Calculated properties

AgMnSi (F-43m) / PBE (remark: without LO-TO splitting) / highest optical phonon frequency at Γ: 233 cm-1
CoPdNi2Ge4 (Pm, #6) / PET-OMat-S (machine-learned potential) (remark: without LO-TO splitting) / highest optical phonon frequency at Γ: 272 cm-1
Hg2SSe (P3m1, #156), -1% uniaxial strain along [0001] / Stillinger-Weber (force field) (remark: without LO-TO splitting) / highest optical phonon frequency at Γ: 340 cm-1
platinum(IV) selenide (PtSe2), two-dimensional crystal, -1% biaxial strain in its plane / SevenNet-0 (machine-learned potential) (remark: without LO-TO splitting) / highest optical phonon frequency at Γ: 173 cm-1